First-principles data

With r2SCAN, we obtain for Pd at the Σ17 (410)[001] symmetric tilt grain boundary in fcc Cu (one solute atom per 0.79 nm²) (remark: only its sign was checked against measurements) a ΔW_sep per solute atom (Rice-Wang), solute at the most stable site of either fracture surface, negative for embrittlement of 0.36 eV and a change in work of separation per unit area (solute at its most stable site on either fracture surface) of 0.07 J/m2.